DFT results

With RPBE, we obtain for Ba3GeS4 [Pm-3m] a lowest optical phonon at the zone centre (negative if imaginary) of -211.4 cm⁻¹.